Computed values

DFT (PBEsol) run on orthorhombic FeCo (space group Cmme), (010)-oriented surface, 5.9-Å-thick slab finished: work function = 4.98 eV
DFT (PBE) run on orthorhombic MgLi2 (space group Cmcm), (100)-oriented surface, 4.9-Å-thick slab finished: work function = 2.75 eV
DFT (PBE) run on ScCoSi (space group Pnma), (010) surface, 6.0 Å film finished: work function = 4.03 eV
PBE+D3(BJ) run on monoclinic Zr2HfSe5Te (space group Cm), sheet, thickness 1 layer finished: work function = 5.01 eV
DFT-LDA run on CoLaSi, (100) film, ≈8-Å-thick layer with the outermost Si substituted by Ga, indices in the ordered crystal's lattice basis finished: work function = 3.24 eV
DFT (PBEsol) run on monoclinic CuAu2Pt3 (space group C2/m), (100)-oriented surface, 8.5-Å-thick slab finished: work function = 5.41 eV
DFT-LDA run on Bi2OS2, P substituting for S (1-fold site) in a sheet, 12.5% P (remark: doubtful) finished: work function = 5.33 eV
DFT (PBEsol) run on cubic ordered Ta0.25Nb0.75 (space group Fm-3m), (110)-oriented surface, 4.7-Å-thick slab finished: work function = 4.55 eV